scalar-relativistic Hartree-Fock run on an isolated pair of neutral Ca and Os atoms, lowest electronic state found, relative to the separate atoms (remark: not checked against measurements) finished: interaction energy (0.7 Å apart) = 652.2 eV, interaction energy (0.8 Å apart) = 385.1 eV, interaction energy (0.9 Å apart) = 232.0 eV
scalar-relativistic ωB97M-V run on isolated neutral Cu–Hf diatomic system, lowest potential curve found, separated-atom asymptote set to zero (remark: not checked against measurements; lacks spin-orbit coupling, which matters here) finished: interaction energy (1.6 Å apart) = 7.846 eV, interaction energy (1.8 Å apart) = 2.613 eV, interaction energy (2 Å apart) = 0.176 eV, interaction energy (2.2 Å apart) = -0.980 eV